Computed values

| compound | symmetry | case | functional | EA [eV] | measured |
|---|---|---|---|---|---|
| CaF2 | - | (010) film, about 8 Å thick, with H for the outermost F | PBE0@PBE | 1.1 | - |
| orthorhombic KCNS | - | (010) surface plane, film thickness 9.9 Å | r2SCAN+rVV10 | 1.5 | - |
| rock-salt AlN | - | (110) surface plane, film thickness 17.2 Å | PBE+D4 | 3.3 | AlN (phase not stated): electron affinity = 1.9 eV (clean surface, approximate) |
| MgCdZnTe3 | P3m1 | (11-20) surface, 9.1 Å film | PBE+D3 | 3.7 | - |